First-principles data

Y6Cu2Au in Immm by DFT-r2SCAN -> mean Bader basin volume (Y) 21.8 Å³, mean Bader basin volume (Cu) 27.7 Å³, mean Bader basin volume (Au) 42.5 Å³
trigonal intermetallic TaMn8Ru3 in P3m1 by DFT-r2SCAN -> mean Bader basin volume (Ta) 14.6 Å³, mean Bader basin volume (Mn) 11.3 Å³, mean Bader basin volume (Ru) 17.6 Å³
trigonal intermetallic Ti4Ir2Cu3 in P-3m1 by DFT-r2SCAN -> mean Bader basin volume (Ti) 9.9 Å³, mean Bader basin volume (Ir) 24.0 Å³, mean Bader basin volume (Cu) 14.1 Å³
Mn4Te3Se in P-6m2 by DFT-r2SCAN -> mean Bader basin volume (Mn) 13.3 Å³, mean Bader basin volume (Te) 34.4 Å³, mean Bader basin volume (Se) 29.7 Å³
orthorhombic Cs2Li3GaO4 (cesium lithium gallium oxide) in Ibam by DFT-r2SCAN -> mean Bader basin volume (Cs) 30.1 Å³, mean Bader basin volume (Li) 3.0 Å³, mean Bader basin volume (Ga) 8.9 Å³, mean Bader basin volume (O) 17.6 Å³
monoclinic KHgMnBr5 (potassium mercury manganese bromide) in C2/c by r2SCAN+U+rVV10 -> mean Bader basin volume (K) 22.7 Å³, mean Bader basin volume (Hg) 21.8 Å³, mean Bader basin volume (Mn) 15.1 Å³, mean Bader basin volume (Br) 39.5 Å³
olivine-type Na2ZnCl4 by DFT-r2SCAN -> mean Bader basin volume (Na) 9.4 Å³, mean Bader basin volume (Zn) 12.7 Å³, mean Bader basin volume (Cl) 35.4 Å³
monoclinic C11H13BrO in P21 by r2SCAN+rVV10 -> mean Bader basin volume (C) 10.4 Å³, mean Bader basin volume (H) 6.3 Å³, mean Bader basin volume (O) 15.1 Å³, mean Bader basin volume (Br) 36.9 Å³
orthorhombic GaIrSe3 (gallium iridium selenide) in Pnma by DFT-r2SCAN -> mean Bader basin volume (Ga) 15.4 Å³, mean Bader basin volume (Ir) 17.9 Å³, mean Bader basin volume (Se) 28.7 Å³
monoclinic ZrTaO4 (zirconium tantalum oxide) in P21/c by DFT-r2SCAN -> mean Bader basin volume (Zr) 10.7 Å³, mean Bader basin volume (Ta) 9.9 Å³, mean Bader basin volume (O) 13.4 Å³
orthorhombic Ce2(SeO3)3 in Pnma by r2SCAN+U -> mean Bader basin volume (Ce) 17.1 Å³, mean Bader basin volume (Se) 16.2 Å³, mean Bader basin volume (O) 14.2 Å³
Pd14AuAl in Amm2 by DFT-r2SCAN -> mean Bader basin volume (Pd) 15.4 Å³, mean Bader basin volume (Au) 17.9 Å³, mean Bader basin volume (Al) 7.1 Å³
hexagonal perovskite CsCuCl3 in P6122 by r2SCAN+U+rVV10 -> mean Bader basin volume (Cs) 36.1 Å³, mean Bader basin volume (Cu) 10.5 Å³, mean Bader basin volume (Cl) 28.5 Å³
monoclinic Fe2Ni8As (iron nickel arsenide) in C2/m by DFT-r2SCAN -> mean Bader basin volume (Fe) 10.3 Å³, mean Bader basin volume (Ni) 10.9 Å³, mean Bader basin volume (As) 14.4 Å³
tetragonal Sr4YSe5 (strontium yttrium selenide) in I4/m by r2SCAN+rVV10 -> mean Bader basin volume (Sr) 19.1 Å³, mean Bader basin volume (Y) 16.9 Å³, mean Bader basin volume (Se) 38.4 Å³
orthorhombic intermetallic Cr6NiIr5 in Immm by DFT-r2SCAN -> mean Bader basin volume (Cr) 9.7 Å³, mean Bader basin volume (Ni) 12.1 Å³, mean Bader basin volume (Ir) 17.9 Å³
Ca3BiP in R-3c by r2SCAN+rVV10 -> mean Bader basin volume (Ca) 16.2 Å³, mean Bader basin volume (Bi) 66.6 Å³, mean Bader basin volume (P) 40.0 Å³
rhombohedral intermetallic YCoRu2Ga4 in R-3m by DFT-r2SCAN -> mean Bader basin volume (Y) 15.9 Å³, mean Bader basin volume (Co) 11.8 Å³, mean Bader basin volume (Ru) 20.0 Å³, mean Bader basin volume (Ga) 14.5 Å³
Bi2MnSnO6 in R3 by r2SCAN+U -> mean Bader basin volume (Bi) 18.8 Å³, mean Bader basin volume (Mn) 10.2 Å³, mean Bader basin volume (Sn) 10.3 Å³, mean Bader basin volume (O) 13.5 Å³
MAB phase Mn2AlB2 by DFT-r2SCAN -> mean Bader basin volume (Mn) 11.1 Å³, mean Bader basin volume (Al) 7.6 Å³, mean Bader basin volume (B) 9.1 Å³
triclinic PbZnBP2O9 in P-1 by DFT-r2SCAN -> mean Bader basin volume (Pb) 21.6 Å³, mean Bader basin volume (Zn) 9.0 Å³, mean Bader basin volume (B) 1.1 Å³, mean Bader basin volume (P) 2.7 Å³, mean Bader basin volume (O) 14.6 Å³
trigonal NiZrTeO6 in P-31c by r2SCAN+U -> mean Bader basin volume (Ni) 9.9 Å³, mean Bader basin volume (Zr) 10.1 Å³, mean Bader basin volume (Te) 8.5 Å³, mean Bader basin volume (O) 12.8 Å³
Cr2Ni3Pt3 in Pmmm by DFT-r2SCAN -> mean Bader basin volume (Cr) 9.6 Å³, mean Bader basin volume (Ni) 11.1 Å³, mean Bader basin volume (Pt) 17.3 Å³
monoclinic Tl2Te2Se3 in C2/m by r2SCAN+rVV10 -> mean Bader basin volume (Tl) 30.9 Å³, mean Bader basin volume (Te) 32.8 Å³, mean Bader basin volume (Se) 29.6 Å³
orthorhombic FrCuNiF6 (francium copper nickel fluoride) in Imma by r2SCAN+U -> mean Bader basin volume (Fr) 38.8 Å³, mean Bader basin volume (Cu) 7.1 Å³, mean Bader basin volume (Ni) 8.3 Å³, mean Bader basin volume (F) 13.3 Å³
Rb2TlYF6 in P21/c by DFT-r2SCAN -> mean Bader basin volume (Rb) 27.1 Å³, mean Bader basin volume (Tl) 30.3 Å³, mean Bader basin volume (Y) 12.3 Å³, mean Bader basin volume (F) 18.3 Å³
InHfRuO6 in P42nm by DFT-r2SCAN -> mean Bader basin volume (In) 11.5 Å³, mean Bader basin volume (Hf) 10.1 Å³, mean Bader basin volume (Ru) 9.8 Å³, mean Bader basin volume (O) 12.9 Å³
tetragonal intermetallic Mg4HfIn5 in P4/mmm by DFT-r2SCAN -> mean Bader basin volume (Mg) 8.1 Å³, mean Bader basin volume (Hf) 19.3 Å³, mean Bader basin volume (In) 34.2 Å³
α-PbO2 by DFT-r2SCAN -> mean Bader basin volume (Pb) 13.9 Å³, mean Bader basin volume (O) 13.6 Å³
tetragonal MgZrPd2Sb2 (magnesium zirconium palladium antimonide) in I-42d by DFT-r2SCAN -> mean Bader basin volume (Mg) 6.4 Å³, mean Bader basin volume (Zr) 15.2 Å³, mean Bader basin volume (Pd) 23.5 Å³, mean Bader basin volume (Sb) 29.4 Å³
rhombohedral intermetallic La3Pd8Au in R3m by DFT-r2SCAN -> mean Bader basin volume (La) 20.3 Å³, mean Bader basin volume (Pd) 18.5 Å³, mean Bader basin volume (Au) 23.0 Å³
tetragonal Rb4NpPu3O12 (rubidium neptunium plutonium oxide) in I4/mmm by r2SCAN+U -> mean Bader basin volume (Rb) 22.0 Å³, mean Bader basin volume (Np) 13.9 Å³, mean Bader basin volume (Pu) 15.2 Å³, mean Bader basin volume (O) 14.4 Å³